Formula, System, Theory, Remark, Vertical level above valence band of 4H-SiC (charge +1 to 0) [eV], Relaxation energy after the vertical transition (charge +1 to 0) [eV], Mass-weighted displacement ΔQ between the charge states (+1/0) [amu^½ Å]
interstitial O near the interface of SiO2 on the polar faces of 4H-SiC, "7.2 Å into the 4H-SiC from interface 1, the Si face, (0001), of 4H-SiC against SiO2, bonded to 1 C + 2 Si at charge +2, bonded to 4 Si at charge -2", HSE, one site in one model; its depth differs with its charge; this method missed its lab check; includes rebonding, 1.96, 1.70, 10.3